| formula | space group | system | theory | result |
|---|---|---|---|---|
| Ti4CN3 | Cmmm | (010) plane strained biaxially by -0.8% | GFN1-xTB (tight binding) | E_strain 1.163 meV per atom; average in-plane normal stress (+ tensile, − compressive) -3.305 GPa |
| CdZn2O3 | I-4m2 | (001) biaxial strain, ε_∥ = +1.5%, ε_⊥ = 0 | DFT-LDA | E_strain 4.979 meV per atom; average in-plane normal stress (+ tensile, − compressive) 4.157 GPa |
| B1 PbSe | - | uniaxial strain ε = -3% along [111] | WC | E_strain 3.398 meV per atom; uniaxial stress (tension positive) -1.246 GPa |
| CdTe | - | (111) plane strained biaxially by +3% | r2SCAN meta-GGA | E_strain 13.06 meV per atom; average in-plane normal stress (+ tensile, − compressive) 2.022 GPa |
| half-Heusler ZrCoBi | - | -1.5% uniaxial deformation along [001], cell otherwise fixed | r2SCAN meta-GGA | E_strain 3.844 meV per atom; uniaxial stress (tension positive) -4.150 GPa |
| NaCl-type AgCl | - | uniaxial strain ε = +0.75% along [110] | PBEsol+D3 | E_strain 0.044 meV per atom; uniaxial stress (tension positive) 0.166 GPa |
| Pb5Se2Te3 | C2/m | -0.5% biaxial strain in the (001) plane | DFT-LDA | E_strain 0.525 meV per atom; average in-plane normal stress (+ tensile, − compressive) -0.566 GPa |
| alpha-quartz SiO2 | P3221 | -0.8% biaxial strain in the (0001) plane | non-SCC DFTB (tight binding) | E_strain 0.407 meV per atom; average in-plane normal stress (+ tensile, − compressive) -0.652 GPa |
| wolframite-type ScNbO4 | P2/c | (001) plane strained biaxially by -1% | rSCAN | E_strain 2.500 meV per atom; average in-plane normal stress (+ tensile, − compressive) -3.101 GPa |
| Mg6CdZnO8 | P2/m | (010) biaxial strain, ε_∥ = +1.5%, ε_⊥ = 0 | r2SCAN meta-GGA | E_strain 5.162 meV per atom; average in-plane normal stress (+ tensile, − compressive) 5.802 GPa |
| TiSe2 | - | sheet, +2% biaxial strain in its plane | DFT (PBE) | E_strain 4.684 meV per atom; average in-plane stress (tensile positive) 1.392 N/m |
| HfZnO3 | R32 | +2.25% uniaxial strain along [0001], other dimensions held | SevenNet-l3i5 (machine-learned potential) | E_strain 3.169 meV per atom; uniaxial stress (tension positive) 3.521 GPa |
| ordered Mg0.5Cd0.5S | P3m1 | +4.5% uniaxial deformation along [11-20], cell otherwise fixed | DFT (PBE) | E_strain 11.26 meV per atom; uniaxial stress (tension positive) 3.401 GPa |
| Cs3BrI2 | C2/m | (010) plane strained biaxially by +3% | DFT (PBEsol) | E_strain 5.217 meV per atom; average in-plane normal stress (+ tensile, − compressive) 0.598 GPa |
| Ta2VN3 | P-6 | uniaxial strain ε = +1.6% along [1-100] | PET-OMAD-S (machine-learned potential) | E_strain 3.330 meV per atom; uniaxial stress (tension positive) 6.030 GPa |
| K2TaSbO6 | P4/mmm | +3% uniaxial strain along [110], other dimensions held | SevenNet-0 (machine-learned potential) | E_strain 10.87 meV per atom; uniaxial stress (tension positive) 8.579 GPa |
| WMoS3Te | P3m1 | (0001) plane strained biaxially by -3% | PBE+D3(BJ) | E_strain 29.80 meV per atom; average in-plane normal stress (+ tensile, − compressive) -8.771 GPa |
| W2Mo2S5Se3 | Cm | shear strain of +4.5% between the [001] and [010] directions | PET-MAD-S 1.6+D3(BJ) (machine-learned potential) | E_strain 10.25 meV per atom; shearing stress (τ) 3.823 GPa |
| BaPbTi2O6 | I4mm | (110) plane strained biaxially by +1% | DFT (PBE) | E_strain 0.659 meV per atom; average in-plane normal stress (+ tensile, − compressive) 0.968 GPa |
| ordered PbS0.5Se0.5 | R-3m | shear strain of +3% between the [1-100] and [0001] directions | DFT (PBE) | E_strain 3.428 meV per atom; shearing stress (τ) 1.293 GPa |
| CuAu-ordered Ga0.5Al0.5N | - | uniaxial strain ε = +1.5% along [001] | DFT-LDA | E_strain 1.268 meV per atom |
| ordered Ta1.5Nb0.5O5 | Amm2 | uniaxial strain ε = +1.5% along [100] | DFT (PBEsol) | E_strain 2.461 meV per atom; uniaxial stress (tension positive) 3.033 GPa |
| Li2PdO2 | Immm | uniaxial strain ε = -0.75% along [010] | DFT (PBEsol) | E_strain 0.328 meV per atom; uniaxial stress (tension positive) -0.982 GPa |
| In3PAsSb | Cm | -3.6% biaxial strain in the (001) plane, other dimensions held | DFT (PBE) | E_strain 29.60 meV per atom; average in-plane normal stress (+ tensile, − compressive) -4.645 GPa |